First-principles data

Within PBEsol, MnFe3Co (Cm) is found to have a shortest interatomic distance d$_{min}$ of 2.406 Å.

Within HSE06, the cesium lithium lead selenide CsLiPbSe$_{2}$ (C2/m) is found to have a shortest interatomic distance d$_{min}$ of 2.594 Å.

the potassium silver telluride KAg$_{3}$Te$_{2}$ (C2/m) was studied in r2SCAN, where its shortest interatomic distance d$_{min}$ equals 2.749 Å.

the vanadium nickel silicide V$_{2}$NiSi$_{2}$ (C2/m) was studied in r2SCAN, where its shortest interatomic distance d$_{min}$ equals 2.156 Å.

Within r2SCAN, Y2AuP2O (C2/m) is found to have a shortest interatomic distance d$_{min}$ of 2.205 Å.

The (100) surface of CaHf2Ir2 (I4/mmm) (6.6 Å film) was studied in r2SCAN (remark: doubtful), where its shortest interatomic distance d$_{min}$ equals 2.522 Å.

Within HSE06, Fe$_{2}$O$_{7}$P$_{2}$ (P2$_{1}$/c) is found to have a shortest interatomic distance d$_{min}$ of 1.517 Å.

Within PBEsol, AsDyO$_{4}$ (I4$_{1}$/amd) (remark: doubtful) is found to have a shortest interatomic distance d$_{min}$ of 1.698 Å.

Within r2SCAN, Rb2CaSn2Se4 (C2/m) is found to have a shortest interatomic distance d$_{min}$ of 2.625 Å.

Within r2SCAN, the sodium mercury fluoride Na$_{2}$HgF$_{4}$ (C2/m) is found to have a shortest interatomic distance d$_{min}$ of 2.153 Å.

the Pd-Au-Sn compound Pd$_{4}$AuSn (C2/m) was studied in r2SCAN, where its shortest interatomic distance d$_{min}$ equals 2.786 Å.

Within PBEsol, the Co-Pd-Ni compound Co$_{2}$Pd$_{3}$Ni$_{4}$ (C2/m) is found to have a shortest interatomic distance d$_{min}$ of 2.431 Å.

Within r2SCAN, the Au-Sn compound Au$_{9}$Sn (C2/m) is found to have a shortest interatomic distance d$_{min}$ of 2.880 Å.

Within PBEsol, the copper nickel tin antimonide CuNi$_{3}$Sn$_{2}$Sb (Cm) is found to have a shortest interatomic distance d$_{min}$ of 2.461 Å.

C$_{5}$OZr$_{6}$ (C2/m) was studied in r2SCAN, where its shortest interatomic distance d$_{min}$ equals 2.293 Å.

Sr2Ir2Sn (C2/c) was studied in r2SCAN, where its shortest interatomic distance d$_{min}$ equals 2.486 Å.

Within r2SCAN, the tungsten gallium aluminum germanide W$_{3}$GaAl$_{3}$Ge$_{2}$ (C2) is found to have a shortest interatomic distance d$_{min}$ of 2.588 Å.

Within r2SCAN, the Ni-Cu compound NiCu$_{5}$ (C2/m) is found to have a shortest interatomic distance d$_{min}$ of 2.494 Å.

Mn2SbVO6 (P21/c) was studied in HSE06 (remark: not the ground state), where its shortest interatomic distance d$_{min}$ equals 1.975 Å.

O$_{3}$SiV (C2/c) was studied in r2SCAN (remark: not the ground state), where its shortest interatomic distance d$_{min}$ equals 1.586 Å.

Al$_{2}$In$_{3}$PSb$_{4}$ (Cm) was studied in r2SCAN, where its shortest interatomic distance d$_{min}$ equals 2.388 Å.

Within r2SCAN, Sc6Sb5Se (C2/m) is found to have a shortest interatomic distance d$_{min}$ of 2.853 Å.

Within r2SCAN, the Mo-Rh-Pt compound Mo$_{2}$Rh$_{2}$Pt$_{5}$ (C2/m) is found to have a shortest interatomic distance d$_{min}$ of 2.704 Å.

Within r2SCAN, the Ag-Al compound AgAl (P2$_{1}$/m) is found to have a shortest interatomic distance d$_{min}$ of 2.668 Å.